DFT results

Q: What does r2SCAN give for BP (F-43m) with C on 1.56% of the P sites (6.7×10²⁰ cm⁻³) (periodic array of neutral dopants, at the undoped r2SCAN lattice, no spin-orbit coupling) (remark: not checked against measurements)?
A: The energy difference between the valence band edge and the Fermi level (E_v − E_F) is 0.226 eV and the CBM position above E_F is 1.622 eV.

Task: estimate the HSE06 on r²SCAN geometries result for cubic BN (F-43m) with Mg/(Mg+B) = 6.25% (5.3×10²¹ cm⁻³) (neutral dopants arranged periodically, fixed undoped r2SCAN cell, without spin-orbit interaction) (remark: not checked against measurements; the band is ill-defined at some k-points; the Fermi level is uncertain).
Answer: energy difference between the valence band edge and the Fermi level (E_v − E_F) 0.366 eV and CBM position above E_F 5.741 eV

Task: estimate the TASK on r²SCAN geometries result for the F-43m AlP host with beryllium incorporated at 1.56% of the aluminum lattice positions (3.8×10²⁰ cm⁻³) (neutral dopants arranged periodically, fixed undoped r2SCAN cell, without spin-orbit interaction) (remark: not checked against measurements).
Answer: Fermi level depth below the valence band maximum (undoped host, rigid-band approximation, same hole concentration) 0.082 eV and rigid-band density of states at the Fermi level of the undoped host at the same hole concentration 6.8e+21 per eV per cm³

Task: estimate the HSE06 on r²SCAN geometries result for the F-43m CdTe host with arsenic incorporated at 6.25% of the tellurium lattice positions (9.0×10²⁰ cm⁻³) (periodically arranged neutral impurities, cell dimensions from r2SCAN+rVV10 for the undoped crystal, no spin-orbit interaction) (remark: not checked against measurements).
Answer: Fermi level depth below the valence band maximum (undoped host, rigid-band approximation, same hole concentration) 0.206 eV and rigid-band density of states at the Fermi level of the undoped host at the same hole concentration 6.9e+21 per eV per cm³